Calculated properties

PET-OMAD-S (machine-learned potential) gives ZrTa$_{3}$Si$_{4}$ (space group Pmm2, no. 25) a bulk modulus B$_{0}$ of 164 GPa.